Relaxed structures from a DFT study of these cases:
- H2O adsorbed on a full inhibitor layer of butyl(dimethylamino)dimethylsilane (bound by SiMe2(nBu)(NMe2) → SiC8H20N* + ½ H2; 2.0 per nm²) on bare W(110)
- the reaction C8H20NSi* + H2O → SiMe2(nBu)(NMe2) + OH* at a full inhibitor layer of butyl(dimethylamino)dimethylsilane (bound by SiMe2(nBu)(NMe2) → SiC8H20N* + ½ H2; 2.0 per nm²) on bare W(110)

They can include metastable forms and reference structures, such as a clean host or a free molecule. Learned potentials proposed many of the starting structures, and made any amorphous part.

A slab (C24H62N3OSi3W84), relaxed in r2SCAN+rVV10 with the first 42 atoms held:
177
Lattice="12.9382 0 0 -5.9863 11.47 0 0 0 30" pbc="T T F"
W 3.862 0.273 6
W 11.586 0.819 6
W 6.373 1.365 6
W 1.159 1.912 6
W 8.883 2.458 6
W 3.669 3.004 6
W -1.545 3.55 6
W 6.179 4.096 6
W 0.965 4.643 6
W 8.69 5.189 6
W 3.476 5.735 6
W -1.738 6.281 6
W 5.986 6.827 6
W 0.772 7.374 6
W 8.497 7.92 6
W 3.283 8.466 6
W -1.931 9.012 6
W 5.793 9.558 6
W 0.579 10.104 6
W -4.635 10.651 6
W 3.09 11.197 6
W 0 0 8.235
W 7.724 0.546 8.235
W 2.51 1.092 8.235
W 10.235 1.639 8.235
W 5.021 2.185 8.235
W -0.193 2.731 8.235
W 7.531 3.277 8.235
W 2.317 3.823 8.235
W 10.042 4.37 8.235
W 4.828 4.916 8.235
W -0.386 5.462 8.235
W 7.338 6.008 8.235
W 2.124 6.554 8.235
W -3.09 7.101 8.235
W 4.635 7.647 8.235
W -0.579 8.193 8.235
W 7.145 8.739 8.235
W 1.931 9.285 8.235
W -3.283 9.832 8.235
W 4.441 10.378 8.235
W -0.772 10.924 8.235
W 3.849 0.262 10.466
W 11.586 0.826 10.484
W 6.371 1.361 10.455
W 1.149 1.902 10.473
W 8.882 2.464 10.463
W 3.673 3.015 10.469
W -1.556 3.547 10.477
W 6.183 4.093 10.461
W 0.966 4.65 10.48
W 8.703 5.204 10.469
W 3.479 5.738 10.486
W -1.718 6.293 10.486
W 5.984 6.814 10.475
W 0.772 7.368 10.47
W 8.498 7.931 10.481
W 3.279 8.454 10.477
W -1.936 9.003 10.481
W 5.799 9.559 10.485
W 0.572 10.087 10.469
W -4.641 10.649 10.459
W 3.099 11.212 10.465
W 7.696 0.545 12.612
W 2.534 1.085 12.593
W 5.023 2.151 12.617
W -0.171 2.736 12.649
W 7.536 3.284 12.565
W 2.33 3.819 12.63
W 10.037 4.406 12.633
W -0.362 5.463 12.623
W 7.335 6.008 12.625
W 7.109 8.739 12.63
W 1.937 9.319 12.582
W 4.438 10.401 12.635
W -0.798 10.917 12.607
W 12.903 0.028 12.701
W 10.177 1.647 12.72
W 4.869 4.851 12.715
W 2.196 6.528 12.708
W -3.129 7.113 12.675
W 4.638 7.664 12.669
W -0.554 8.217 12.743
W -3.269 9.826 12.695
C -0.042 1.25 14.605
C 3.34 7.016 14.639
C -3.437 8.647 14.606
H -0.174 2.386 14.681
H 4.448 7.303 14.685
H -3.204 7.525 14.676
H 2.026 3.468 14.945
H 4.54 9.994 14.964
H 0.902 1.134 15.142
N 10.061 1.727 15.107
H 9.357 3.703 15.092
N 4.955 4.646 15.094
H -4.419 8.691 15.104
H 8.607 0.181 15.204
H 4.143 2.683 15.179
H 5.916 2.771 15.155
H 7.046 4.812 15.169
H 2.915 7.829 15.233
N -0.548 8.389 15.152
H 4.749 0.045 15.295
H 7.965 1.833 15.286
H 0.483 6.566 15.263
H 1.524 8.77 15.259
H 0.528 10.215 15.308
H -1.835 3.569 15.39
H 9.07 5.772 15.425
H 6.2 6.347 15.41
C 5.005 3.242 15.548
H -1.269 6.413 15.482
H 2.733 0.969 15.559
C 8.781 1.181 15.612
C 10.134 3.118 15.607
C 6.174 5.28 15.64
Si 11.472 0.758 15.697
Si 3.46 5.475 15.676
C -0.398 7.027 15.72
C 0.596 9.186 15.652
C 2.095 4.198 15.773
Si -2.069 9.182 15.762
H 1.108 4.655 15.854
H 6.098 8.626 15.868
C 4.934 10.449 15.895
C -1.769 11.003 16.109
C 2.906 0.285 16.401
O 9.045 5.817 16.399
H 7.014 9.996 16.434
H -3.947 11.078 16.396
C 6.019 9.531 16.486
H 5.038 3.183 16.646
H 8.654 6.68 16.571
H 4.072 10.46 16.575
H 8.773 1.137 16.711
H 9.933 3.172 16.683
H 2.271 3.601 16.675
H 6.253 5.13 16.723
H -0.265 7.065 16.808
H 0.643 9.157 16.752
H -1.107 11.04 16.984
C 11.88 1.315 17.452
H -0.688 2.343 17.479
C 3.723 5.949 17.488
H -2.529 7.426 17.525
H 2.307 7.578 17.522
C -2.355 8.5 17.495
H 4.599 6.596 17.59
C 2.883 1.072 17.709
H 1.999 1.718 17.711
H 3.754 1.736 17.746
H -0.265 0.675 17.852
H 6.808 7.265 17.91
H -3.219 9.001 17.936
C 5.72 9.143 17.93
H 1.608 6.036 17.96
H 4.718 8.701 17.963
H 11.029 1.241 18.135
H 3.942 5.043 18.07
C 2.504 6.656 18.085
H -1.501 8.725 18.142
C 6.736 8.174 18.515
H 5.669 10.046 18.548
H 7.73 8.624 18.556
C 2.852 0.202 18.958
H -4.023 11.033 18.963
H -2.261 11.02 19.022
H 6.47 7.871 19.53
H 1.321 8.727 19.538
C 2.644 7.01 19.562
H 3.558 7.596 19.707
H 2.826 0.811 19.862
H 0.519 7.213 19.954
H 2.778 6.089 20.14
C 1.441 7.786 20.083
H 1.539 8.026 21.143

A slab (C24H60N3Si3W84), relaxed in r2SCAN+rVV10 with the first 42 atoms held:
174
Lattice="12.9382 0 0 -5.9863 11.47 0 0 0 30" pbc="T T F"
W 3.862 0.273 6
W 11.586 0.819 6
W 6.373 1.365 6
W 1.159 1.912 6
W 8.883 2.458 6
W 3.669 3.004 6
W -1.545 3.55 6
W 6.179 4.096 6
W 0.965 4.643 6
W 8.69 5.189 6
W 3.476 5.735 6
W -1.738 6.281 6
W 5.986 6.827 6
W 0.772 7.374 6
W 8.497 7.92 6
W 3.283 8.466 6
W -1.931 9.012 6
W 5.793 9.558 6
W 0.579 10.104 6
W -4.635 10.651 6
W 3.09 11.197 6
W 0 0 8.235
W 7.724 0.546 8.235
W 2.51 1.092 8.235
W 10.235 1.639 8.235
W 5.021 2.185 8.235
W -0.193 2.731 8.235
W 7.531 3.277 8.235
W 2.317 3.823 8.235
W 10.042 4.37 8.235
W 4.828 4.916 8.235
W -0.386 5.462 8.235
W 7.338 6.008 8.235
W 2.124 6.554 8.235
W -3.09 7.101 8.235
W 4.635 7.647 8.235
W -0.579 8.193 8.235
W 7.145 8.739 8.235
W 1.931 9.285 8.235
W -3.283 9.832 8.235
W 4.441 10.378 8.235
W -0.772 10.924 8.235
W 3.852 0.268 10.465
W 11.588 0.826 10.487
W 6.372 1.358 10.46
W 1.152 1.902 10.475
W 8.879 2.456 10.464
W 3.675 3.022 10.47
W -1.559 3.543 10.472
W 6.179 4.092 10.463
W 0.968 4.653 10.479
W 8.696 5.194 10.463
W 3.481 5.743 10.489
W -1.717 6.287 10.466
W 5.988 6.815 10.477
W 0.775 7.371 10.478
W 8.493 7.928 10.47
W 3.278 8.455 10.476
W -1.934 9.003 10.478
W 5.798 9.563 10.479
W 0.572 10.083 10.485
W -4.641 10.643 10.466
W 3.097 11.211 10.471
W 7.698 0.54 12.627
W 2.539 1.098 12.599
W 5.026 2.158 12.618
W -0.155 2.742 12.646
W 7.523 3.27 12.578
W 2.341 3.839 12.626
W 10.023 4.394 12.615
W -0.359 5.459 12.608
W 7.317 5.978 12.616
W -3.145 7.094 12.612
W 4.652 7.688 12.647
W 1.923 9.319 12.606
W 4.446 10.418 12.629
W -0.799 10.9 12.63
W 12.904 0.042 12.715
W 10.179 1.65 12.729
W 4.853 4.866 12.745
W 2.185 6.54 12.718
W 7.131 8.748 12.658
W -3.272 9.844 12.657
W -0.592 8.201 12.764
C -3.763 8.594 14.431
H -3.645 7.443 14.538
C 0.011 1.278 14.61
C 3.306 7.217 14.601
H 4.409 7.551 14.646
H -0.071 2.425 14.664
H 8.184 8.696 14.928
H 9.47 3.844 15.039
H 0.963 1.155 15.135
N 10.123 1.835 15.13
N 4.992 4.883 15.149
H 7.093 5.085 15.134
H 2.858 8.074 15.119
H 4.793 10.071 15.066
H 2.014 3.753 15.222
H -0.237 6.058 15.15
N -0.915 8.052 15.16
H 8.632 0.331 15.301
H 8.033 1.995 15.342
H 5.955 3.018 15.345
H -1.722 3.653 15.331
H -1.991 6.215 15.302
H 6.219 6.616 15.339
H 4.191 2.927 15.367
H -1.156 11.2 15.387
H 2.905 0.905 15.478
H 0.532 9.578 15.486
C 10.235 3.245 15.569
C 6.224 5.561 15.617
C -1.042 6.648 15.616
Si -2.382 9.016 15.648
C 8.84 1.336 15.675
C 5.046 3.512 15.705
Si 3.509 5.751 15.739
H 1.102 7.913 15.68
Si 11.534 0.872 15.751
C 0.272 8.589 15.866
C 2.156 4.49 16.022
C 5.009 10.568 16.028
C -1.847 10.751 16.114
H 1.194 4.984 16.164
C 2.955 0.23 16.344
H -3.988 11.158 16.343
H 6.084 8.717 16.376
H 10.045 3.34 16.647
H 4.057 10.569 16.573
H 6.339 5.466 16.705
H -0.94 6.578 16.707
H 7.042 10.129 16.735
H 8.854 1.325 16.776
H 5.069 3.538 16.804
C 6.025 9.721 16.817
H 2.39 3.944 16.943
H 0.101 8.631 16.952
H -1.277 10.63 17.046
H -3.401 7.301 17.187
C -2.979 8.303 17.29
H -0.563 2.571 17.385
C 11.987 1.552 17.452
C 3.858 6.373 17.495
H 4.736 7.025 17.52
C 3.036 1.045 17.632
H 2.279 1.836 17.597
H 2.564 8.094 17.596
H 4.01 1.544 17.681
H -3.772 8.949 17.671
H -0.154 0.935 17.879
H 1.726 6.588 17.883
H 4.1 5.508 18.13
C 2.662 7.121 18.094
H -2.197 8.27 18.055
H 11.157 1.548 18.163
H 4.628 9.186 18.338
C 5.644 9.594 18.29
H 6.708 7.733 18.635
H 5.587 10.589 18.742
C 2.818 0.209 18.887
H -4.158 11.214 18.871
H -2.432 10.876 18.973
C 6.588 8.716 19.098
H 7.581 9.163 19.174
C 2.752 7.342 19.6
H 1.575 9.161 19.668
H 2.883 0.817 19.791
H 3.701 7.834 19.84
H 0.633 7.689 19.905
H 2.78 6.369 20.102
C 1.589 8.17 20.13
H 6.218 8.563 20.114
H 1.645 8.308 21.211

A slab (C24H60N3Si3W84), relaxed in r2SCAN+rVV10 with the first 42 atoms held:
174
Lattice="12.9382 0 0 -5.9863 11.47 0 0 0 30" pbc="T T F"
W 3.862 0.273 6
W 11.586 0.819 6
W 6.373 1.365 6
W 1.159 1.912 6
W 8.883 2.458 6
W 3.669 3.004 6
W -1.545 3.55 6
W 6.179 4.096 6
W 0.965 4.643 6
W 8.69 5.189 6
W 3.476 5.735 6
W -1.738 6.281 6
W 5.986 6.827 6
W 0.772 7.374 6
W 8.497 7.92 6
W 3.283 8.466 6
W -1.931 9.012 6
W 5.793 9.558 6
W 0.579 10.104 6
W -4.635 10.651 6
W 3.09 11.197 6
W 0 0 8.235
W 7.724 0.546 8.235
W 2.51 1.092 8.235
W 10.235 1.639 8.235
W 5.021 2.185 8.235
W -0.193 2.731 8.235
W 7.531 3.277 8.235
W 2.317 3.823 8.235
W 10.042 4.37 8.235
W 4.828 4.916 8.235
W -0.386 5.462 8.235
W 7.338 6.008 8.235
W 2.124 6.554 8.235
W -3.09 7.101 8.235
W 4.635 7.647 8.235
W -0.579 8.193 8.235
W 7.145 8.739 8.235
W 1.931 9.285 8.235
W -3.283 9.832 8.235
W 4.441 10.378 8.235
W -0.772 10.924 8.235
W 3.852 0.268 10.465
W 11.588 0.826 10.488
W 6.372 1.359 10.46
W 1.152 1.903 10.476
W 8.88 2.456 10.464
W 3.675 3.022 10.47
W -1.558 3.543 10.474
W 6.18 4.092 10.462
W 0.968 4.653 10.479
W 8.697 5.194 10.462
W 3.481 5.743 10.489
W -1.716 6.287 10.467
W 5.988 6.816 10.478
W 0.775 7.371 10.477
W 8.494 7.928 10.47
W 3.279 8.456 10.477
W -1.934 9.003 10.478
W 5.798 9.563 10.48
W 0.572 10.083 10.485
W -4.641 10.643 10.466
W 3.097 11.211 10.471
W 7.698 0.541 12.626
W 2.54 1.098 12.6
W 5.025 2.157 12.619
W -0.156 2.743 12.648
W 7.524 3.27 12.577
W 2.343 3.838 12.628
W 10.024 4.395 12.615
W -0.359 5.46 12.609
W 7.317 5.977 12.614
W -3.143 7.094 12.613
W 4.652 7.689 12.649
W 1.922 9.32 12.605
W 4.446 10.417 12.63
W -0.8 10.901 12.629
W 12.905 0.041 12.714
W 10.179 1.65 12.73
W 4.857 4.865 12.741
W 2.184 6.54 12.715
W 7.134 8.747 12.659
W -3.273 9.845 12.656
W -0.595 8.203 12.765
C -3.772 8.594 14.427
H -3.639 7.444 14.538
C 0.006 1.276 14.612
C 3.3 7.199 14.603
H -0.082 2.421 14.667
H 4.404 7.528 14.652
H 8.172 8.687 14.921
H 9.485 3.854 15.048
H 0.957 1.153 15.136
N 10.123 1.84 15.13
H 2.089 3.653 15.143
N 4.995 4.87 15.142
H 7.091 5.112 15.139
H 2.854 8.049 15.133
H 4.773 10.066 15.052
H -0.231 6.087 15.173
N -0.924 8.075 15.162
H 8.617 0.349 15.291
H 8.036 2.019 15.345
H 4.234 2.894 15.338
H -1.709 3.651 15.334
H -1.986 6.232 15.322
H 6.188 6.624 15.35
H 5.995 3.027 15.359
H -1.189 11.222 15.372
H 2.881 0.935 15.504
H 0.512 9.616 15.473
C 10.246 3.247 15.574
C 6.21 5.568 15.621
C -1.04 6.675 15.633
Si -2.396 9.032 15.646
Si 11.527 0.864 15.747
C 8.836 1.35 15.673
C 5.068 3.499 15.697
Si 3.49 5.709 15.715
H 1.098 7.957 15.672
C 2.151 4.416 15.933
C 0.263 8.627 15.858
H 1.166 4.876 15.998
C 4.986 10.562 16.015
C -1.868 10.771 16.109
C 2.934 0.245 16.359
H 6.049 8.704 16.356
H -4.009 11.174 16.352
H 4.03 10.574 16.552
H 10.062 3.34 16.652
H 6.322 5.467 16.709
H -0.94 6.618 16.726
H 7.006 10.107 16.749
H 8.853 1.33 16.773
H 5.062 3.523 16.797
C 5.987 9.702 16.81
H 2.342 3.89 16.875
H 0.098 8.671 16.945
H -1.283 10.651 17.032
H -3.401 7.311 17.189
C -2.993 8.32 17.289
H -0.564 2.542 17.401
C 11.978 1.525 17.457
C 3.793 6.301 17.488
H 4.673 6.95 17.545
H 2.258 1.826 17.643
H 2.507 8.028 17.574
C 3.021 1.04 17.659
H 3.992 1.546 17.707
H -3.798 8.957 17.664
H 1.651 6.522 17.812
H -0.17 0.898 17.883
H 4.015 5.428 18.119
C 2.583 7.048 18.06
H -2.215 8.302 18.057
H 11.144 1.521 18.164
H 4.574 9.135 18.307
C 5.585 9.555 18.275
H 6.664 7.702 18.615
H 5.511 10.546 18.736
C 2.82 0.185 18.904
H -4.156 11.189 18.894
H -2.429 10.852 18.968
C 6.532 8.682 19.084
H 7.521 9.137 19.166
C 2.626 7.251 19.571
H 1.455 9.074 19.627
H 2.897 0.78 19.815
H 0.498 7.604 19.803
H 3.568 7.738 19.845
H 2.635 6.272 20.062
C 1.448 8.075 20.072
H 6.159 8.519 20.097
H 1.465 8.194 21.157

A slab (C16H41N2OSi2W84), relaxed in r2SCAN+rVV10 with the first 42 atoms held:
146
Lattice="12.9382 0 0 -5.9863 11.47 0 0 0 30" pbc="T T F"
W 3.862 0.273 6
W 11.586 0.819 6
W 6.373 1.365 6
W 1.159 1.912 6
W 8.883 2.458 6
W 3.669 3.004 6
W -1.545 3.55 6
W 6.179 4.096 6
W 0.965 4.643 6
W 8.69 5.189 6
W 3.476 5.735 6
W -1.738 6.281 6
W 5.986 6.827 6
W 0.772 7.374 6
W 8.497 7.92 6
W 3.283 8.466 6
W -1.931 9.012 6
W 5.793 9.558 6
W 0.579 10.104 6
W -4.635 10.651 6
W 3.09 11.197 6
W 0 0 8.235
W 7.724 0.546 8.235
W 2.51 1.092 8.235
W 10.235 1.639 8.235
W 5.021 2.185 8.235
W -0.193 2.731 8.235
W 7.531 3.277 8.235
W 2.317 3.823 8.235
W 10.042 4.37 8.235
W 4.828 4.916 8.235
W -0.386 5.462 8.235
W 7.338 6.008 8.235
W 2.124 6.554 8.235
W -3.09 7.101 8.235
W 4.635 7.647 8.235
W -0.579 8.193 8.235
W 7.145 8.739 8.235
W 1.931 9.285 8.235
W -3.283 9.832 8.235
W 4.441 10.378 8.235
W -0.772 10.924 8.235
W 3.849 0.26 10.478
W 11.577 0.818 10.468
W 6.373 1.362 10.461
W 1.155 1.905 10.475
W 8.884 2.458 10.47
W 3.676 3.022 10.464
W -1.546 3.551 10.473
W 6.18 4.09 10.466
W 0.972 4.656 10.473
W 8.698 5.188 10.464
W 3.478 5.74 10.485
W -1.717 6.286 10.469
W 5.981 6.809 10.471
W 0.767 7.372 10.469
W 8.501 7.927 10.473
W 3.274 8.457 10.479
W -1.937 9 10.48
W 5.793 9.553 10.482
W 0.57 10.089 10.481
W -4.641 10.649 10.495
W 3.09 11.199 10.462
W 7.739 0.546 12.633
W 2.539 1.159 12.628
W 10.248 1.634 12.643
W 5.022 2.142 12.622
W -0.213 2.759 12.613
W 7.563 3.247 12.604
W 2.309 3.825 12.619
W 10.035 4.37 12.642
W -0.376 5.491 12.613
W 7.322 5.957 12.61
W -3.14 7.091 12.628
W 7.075 8.664 12.634
W 1.918 9.312 12.597
W 4.449 10.413 12.639
W -0.792 10.922 12.613
W 4.854 4.853 12.74
W 2.164 6.533 12.712
W 4.61 7.679 12.66
W -3.271 9.802 12.734
W 6.903 11.461 12.671
W -0.601 8.224 12.755
O -4.31 11.331 14.039
H -3.705 7.33 14.545
C -3.727 8.484 14.484
C 3.245 7.158 14.614
H 4.311 7.578 14.683
H 8.19 8.648 14.91
H -4.299 11.444 14.996
N 4.995 4.863 15.133
H 7.089 5.159 15.128
H 2.135 3.603 15.167
H 2.72 7.956 15.151
N -0.789 8.333 15.218
H 4.291 2.864 15.331
H 6.052 3.05 15.374
H -1.106 6.238 15.41
H 6.143 6.65 15.351
H 0.583 6.758 15.357
H 1.194 9.046 15.379
H -0.019 10.311 15.422
C 6.197 5.592 15.609
C 5.105 3.494 15.694
Si 3.484 5.679 15.726
H -2.234 11.292 15.67
C -0.404 7.003 15.751
Si -2.45 8.818 15.808
C 0.201 9.298 15.756
C 2.158 4.378 15.945
H 1.158 4.809 15.971
H 2.079 1.507 16.502
C -2.452 10.575 16.474
H -4.643 10.571 16.602
H 6.314 5.483 16.694
H 5.085 3.521 16.793
H -0.364 7.005 16.847
H 2.331 3.87 16.9
H 0.227 9.261 16.855
H -2.921 6.659 16.986
H -1.632 10.68 17.191
C -3.775 10.929 17.177
C -2.893 7.714 17.265
C 2.049 0.955 17.451
C 3.801 6.318 17.479
H 4.595 7.074 17.472
H 2.196 7.764 17.475
H -3.896 7.985 17.608
H 1.057 1.137 17.876
H 4.114 1.429 17.948
H 4.158 5.498 18.117
H 1.72 6.193 18.078
C 2.537 6.925 18.094
H -2.214 7.823 18.114
H -3.836 10.384 18.126
C 3.118 1.503 18.388
H 2.94 2.554 18.623
H 3.128 0.952 19.332
C 2.715 7.42 19.526
H 1.18 8.95 19.48
H 3.547 8.131 19.558
H 0.609 7.378 20.043
C 1.453 8.073 20.074
H 3.006 6.577 20.161
H 1.578 8.397 21.108
